Simulation summary

Q: What does RPBE//rev-vdW-DF2 give for the reaction CH3OH* → CH2OH* + H* on Ru(10-15) precovered with 1.2 chd per nm² (1.69 nm² cell, chd: 1,3-cyclohexadiene) (remark: the clean surface's cell may differ in width)?
A: The difference in gas-referenced transition-state energy between the covered and clean surfaces (covered − clean) is 0.52 eV.

Q: What does r2SCAN+rVV10//rev-vdW-DF2 give for the reaction Ni(EtCp)2* → Ni(cyclo[C(CHCH3)CHCHCHCH])(EtCp)* + H* on Ni/Si-terminated NiSi(111) precovered with 1.3 (EtCp) per nm² (1.54 nm² cell) (remark: the same calculation in rev-vdW-DF2 missed its lab check on clean surfaces' barriers; the clean surface's cell may differ in width)?
A: The difference in gas-referenced transition-state energy between the covered and clean surfaces (covered − clean) is 0.04 eV.

Q: What does rev-vdW-DF2 give for the dissociation of adsorbed SiH2Cl2 into adsorbed SiHCl2 and H on the F-covered, Si-terminated Mo3Si(110) surface (14.8 F nm⁻²) (surface cell area 1.35 nm²) (remark: this method missed its lab check on clean surfaces' barriers; the layer has a lower arrangement that the search missed; the surface itself rearranges; counts from the reactant's rearranged layer; may include a further rebuilding of the surface; it binds differently on the clean surface)?
A: The difference in gas-referenced transition-state energy between the covered and clean surfaces (covered − clean) is 2.56 eV.

Q: What does RPBE//rev-vdW-DF2 give for the dissociation of adsorbed Co(CH2CHCH2)(CO)3 into adsorbed Co(CH2CHCH)(CO)3 and H on the Co-covered, Si-terminated CoSi2(111) surface (6.1 Co nm⁻²) (surface cell area 1.49 nm²) (remark: it binds differently on the clean surface; further bonds break past the saddle)?
A: The difference in gas-referenced transition-state energy between the covered and clean surfaces (covered − clean) is -0.69 eV.

Q: What does optB88-vdW//rev-vdW-DF2 give for the splitting of SiH3CH3* into CH3* and SiH3* on the silicon-terminated (111) face of NiSi2 already carrying 15.6 adsorbed nickel atoms per square nanometer (surface cell area 1.15 nm²) (remark: the same calculation in rev-vdW-DF2 missed its lab check on clean surfaces' barriers; it binds differently on the clean surface)?
A: The difference in gas-referenced transition-state energy between the covered and clean surfaces (covered − clean) is -1.87 eV.

Q: What does r2SCAN+rVV10//rev-vdW-DF2 give for the formation of COOH* and H* from HCOOH* on the Ir(111) slab with Cp preadsorbed at a surface density of 1.9 nm⁻² (surface cell area 1.61 nm²) (remark: the same calculation in rev-vdW-DF2 missed its lab check on clean surfaces' barriers; the layer has a lower arrangement that the search missed; the clean surface's cell may differ in width)?
A: The difference in gas-referenced transition-state energy between the covered and clean surfaces (covered − clean) is -0.01 eV.

Q: What does rev-vdW-DF2 give for the reaction CH3OH* → CH3* + OH* on Rh(211) precovered with 1.7 (EtCp) per nm² (surface cell area 1.78 nm²) (remark: this method missed its lab check on clean surfaces' barriers; a lower path, on which other bonds change too, may exist; the clean surface's cell may differ in width)?
A: The difference in gas-referenced transition-state energy between the covered and clean surfaces (covered − clean) is 0.22 eV.

Q: What does r2SCAN+rVV10//rev-vdW-DF2 give for the reaction SiH2I2* → SiHI2* + H* on Si-terminated MnP-type RhSi(011) (axes b < a < c) precovered with 4.4 PF3 per nm² (surface cell area 1.58 nm²) (remark: the same calculation in rev-vdW-DF2 missed its lab check on clean surfaces' barriers; it binds differently on the clean surface; the clean surface's value is doubtful)?
A: The difference in gas-referenced transition-state energy between the covered and clean surfaces (covered − clean) is 0.98 eV.

Q: What does rev-vdW-DF2 give for the reaction MoH2Cp2* → MoHCp2* + H* on Si-terminated tetragonal MoSi2(112) precovered with 3.0 (Cp) per nm² (surface cell area 1.65 nm²) (remark: this method missed its lab check on clean surfaces' barriers; the search may have missed a lower arrangement of the layer; it binds differently on the clean surface)?
A: The difference in gas-referenced transition-state energy between the covered and clean surfaces (covered − clean) is 0.75 eV.

Q: What does rev-vdW-DF2 give for the dissociation of adsorbed SiH2I2 into adsorbed SiH2I and I on the Si-terminated C54-TiSi2(111) surface precovered with 3.7 N(CH3)2/nm² (surface cell area 1.36 nm²) (remark: this method missed its lab check on clean surfaces' barriers; the layer rearranges into a higher form than its reference, and a lower one may exist; the clean surface was searched harder than the layer; it binds differently on the clean surface)?
A: The difference in gas-referenced transition-state energy between the covered and clean surfaces (covered − clean) is 0.36 eV.

Task: estimate the rev-vdW-DF2 result for SiCl4* → SiCl3* + Cl* on Co/Si-terminated CoSi(100) with 2.6 acac per nm² (1.56 nm² cell, acac: acetylacetonate) (remark: this method missed its lab check on clean surfaces' barriers; it binds differently on the clean surface; the clean surface's cell may differ in width).
Answer: difference in gas-referenced transition-state energy between the covered and clean surfaces (covered − clean) 1.19 eV

Q: What does optB88-vdW//rev-vdW-DF2 give for the reaction CH3OH* → CH3* + OH* on Mo(110) precovered with 4.5 N(CH3)2 per nm² (1.12 nm² cell) (remark: the same calculation in rev-vdW-DF2 missed its lab check on clean surfaces' barriers; the layer rearranges into a higher form than its reference, and a lower one may exist; only an estimate, as no saddle converged; it binds differently on the clean surface)?
A: The difference in gas-referenced transition-state energy between the covered and clean surfaces (covered − clean) is 0.28 eV.

Task: estimate the rev-vdW-DF2 result for the reaction Cu(Me-amd)* → Cu* + Me-amd* on Al-terminated θ-CuAl2(001) precovered with 2.2 Me-amd per nm² (1.83 nm² cell, Me-amd: N,N'-dimethylacetamidinate) (remark: this method missed its lab check on clean surfaces' barriers; the layer has a lower arrangement that the search missed; the saddle has no imaginary mode on a rigid slab; the surface itself rearranges; the clean surface was searched harder than the layer; the clean surface's cell may differ in width).
Answer: difference in gas-referenced transition-state energy between the covered and clean surfaces (covered − clean) -0.02 eV

Q: What does optB88-vdW//rev-vdW-DF2 give for the reaction Ni(CH2CHCH2)(Cp)* → Ni(CH2CHCH2)* + (Cp)* on Ni-terminated δ-Ni2Si(100) (axes b < a < c) precovered with 7.6 H per nm² (1.05 nm² cell) (remark: the same calculation in rev-vdW-DF2 missed its lab check on clean surfaces' barriers; the layer rearranges into a higher form than its reference, and a lower one may exist; it binds differently on the clean surface)?
A: The difference in gas-referenced transition-state energy between the covered and clean surfaces (covered − clean) is 1.07 eV.

Q: What does optB88-vdW//rev-vdW-DF2 give for the reaction CO* → C* + O* on Si-terminated NbSi2(10-12) precovered with 11.7 O per nm² (1.53 nm² cell) (remark: the same calculation in rev-vdW-DF2 missed its lab check on clean surfaces' barriers; the layer has a lower arrangement that the search missed; the surface itself rearranges; may include a further rebuilding of the surface)?
A: The difference in gas-referenced transition-state energy between the covered and clean surfaces (covered − clean) is -0.60 eV.

Q: What does optB88-vdW//rev-vdW-DF2 give for the reaction Ti(CH3)Cl3* → TiCl3* + CH3* on Al-terminated γ-TiAl(110) precovered with 6.6 C2H5 per nm² (surface cell area 1.37 nm²) (remark: the same calculation in rev-vdW-DF2 missed its lab check on clean surfaces' barriers; the barrier may be far too high, as the path may not begin at the reactant's lowest pose; the surface itself rearranges; the layer rearranges into a higher form than its reference, and a lower one may exist; may include a further rebuilding of the surface; it binds differently on the clean surface)?
A: The difference in gas-referenced transition-state energy between the covered and clean surfaces (covered − clean) is 4.25 eV.

Q: What does rev-vdW-DF2 give for the reaction Ni(dmap)2* → Ni(CH3N(CH3)CH2C(CH3)O)(dmap)* + H* on Al/Ni-terminated NiAl(110) precovered with 1.8 dmap per nm² (1.64 nm² cell, dmap: 1-dimethylamino-2-propoxide) (remark: this method missed its lab check on clean surfaces' barriers; the barrier may be too high, as the path starts above the reactants' lowest state; the layer rearranges into a higher form than its reference, and a lower one may exist; the search may have missed a lower arrangement of the layer; it binds differently on the clean surface)?
A: The difference in gas-referenced transition-state energy between the covered and clean surfaces (covered − clean) is 1.53 eV.

Q: What does RPBE//rev-vdW-DF2 give for dissociation of one N(CH3)2 ligand from adsorbed Al(N(CH3)2)3, giving Al(N(CH3)2)2* and N(CH3)2*, on Al/Sc-terminated Al3Sc(111) at a Br precoverage of 7.9 nm⁻² (surface cell area 2.03 nm²) (remark: the surface itself rearranges; the layer rearranges into a higher form than its reference, and a lower one may exist; only an estimate, as no saddle converged; it binds differently on the clean surface)?
A: The difference in gas-referenced transition-state energy between the covered and clean surfaces (covered − clean) is 3.00 eV.

Task: estimate the RPBE//rev-vdW-DF2 result for Al(CH3)3(a) → Al(CH3)2(a) + CH3(a) on Al-terminated Al3Ta(110) with 8.6 adsorbed CH3O per nm² (surface cell area 1.4 nm²) (remark: the layer has a lower arrangement that the search missed; the saddle has no imaginary mode on a rigid slab; the surface itself rearranges; the layer rearranges into a higher form than its reference, and a lower one may exist; the clean surface was searched harder than the layer; getting through the layer probably has a higher barrier; it binds differently on the clean surface; the clean surface's value is doubtful).
Answer: difference in gas-referenced transition-state energy between the covered and clean surfaces (covered − clean) 3.89 eV